DFT results

DFT-r2SCAN predicts that Al$_{7}$Pt$_{4}$La$_{3}$ [C2/m] has a R at λ = 450 nm of 50 %, a R at λ = 550 nm of 59 %, a R at λ = 633 nm of 62 % and a R at λ = 650 nm of 62 %.
DFT-r2SCAN gives LiScPtIn [F-43m] a R at λ = 450 nm of 45 %, a R at λ = 550 nm of 52 %, a R at λ = 633 nm of 43 % and a R at λ = 650 nm of 40 %.
DFT-r2SCAN predicts that GaZn$_{2}$Mg [Cmcm] has a R at λ = 450 nm of 77 %, a R at λ = 550 nm of 72 %, a R at λ = 633 nm of 69 % and a R at λ = 650 nm of 68 %.
DFT-r2SCAN predicts that Pd$_{6}$Ba$_{2}$SiP [R-3m] has a R at λ = 450 nm of 47 %, a R at λ = 550 nm of 46 %, a R at λ = 633 nm of 46 % and a R at λ = 650 nm of 45 %.
DFT-r2SCAN gives ZnPt2AuO6 [Cmmm] a R at λ = 450 nm of 31 %, a R at λ = 550 nm of 28 %, a R at λ = 633 nm of 23 % and a R at λ = 650 nm of 23 %.
DFT-r2SCAN gives Mn$_{3}$Er$_{2}$Si$_{5}$ [P4/mnc] a R at λ = 450 nm of 47 %, a R at λ = 550 nm of 49 %, a R at λ = 633 nm of 49 % and a R at λ = 650 nm of 49 %.
DFT-r2SCAN gives Ga$_{5}$CuMg$_{4}$ [I4] a R at λ = 450 nm of 71 %, a R at λ = 550 nm of 67 %, a R at λ = 633 nm of 67 % and a R at λ = 650 nm of 67 %.
DFT-r2SCAN gives Ta$_{2}$TiIn$_{2}$S$_{6}$ [C2/m] a R at λ = 450 nm of 32 %, a R at λ = 550 nm of 36 %, a R at λ = 633 nm of 37 % and a R at λ = 650 nm of 38 %.
DFT-r2SCAN gives Sc$_{8}$Si$_{3}$Te$_{4}$S [R-3m] a R at λ = 450 nm of 38 %, a R at λ = 550 nm of 36 %, a R at λ = 633 nm of 43 % and a R at λ = 650 nm of 44 %.
DFT-r2SCAN predicts that Ga$_{12}$PdY$_{3}$ [P4/mmm] has a R at λ = 450 nm of 68 %, a R at λ = 550 nm of 68 %, a R at λ = 633 nm of 69 % and a R at λ = 650 nm of 69 %.
DFT-r2SCAN gives AuPd$_{3}$Ta [C2/m] a R at λ = 450 nm of 54 %, a R at λ = 550 nm of 56 %, a R at λ = 633 nm of 57 % and a R at λ = 650 nm of 56 %.
DFT-r2SCAN gives Y4CON2 [I4/mmm] a R at λ = 450 nm of 26 %, a R at λ = 550 nm of 26 %, a R at λ = 633 nm of 26 % and a R at λ = 650 nm of 27 %.
DFT-r2SCAN gives CuRhCoTa [Pmmm] a R at λ = 450 nm of 61 %, a R at λ = 550 nm of 60 %, a R at λ = 633 nm of 62 % and a R at λ = 650 nm of 61 %.
DFT-r2SCAN predicts that LaNiRhIn2 [P4/nmm] has a R at λ = 450 nm of 48 %, a R at λ = 550 nm of 57 %, a R at λ = 633 nm of 57 % and a R at λ = 650 nm of 57 %.
DFT-r2SCAN gives ZnPtY$_{2}$ [Fm-3m] a R at λ = 450 nm of 29 %, a R at λ = 550 nm of 35 %, a R at λ = 633 nm of 51 % and a R at λ = 650 nm of 52 %.
r2SCAN+rVV10 predicts that CoTeSe2 [P21/m] has a R at λ = 450 nm of 46 %, a R at λ = 550 nm of 47 %, a R at λ = 633 nm of 48 % and a R at λ = 650 nm of 47 %.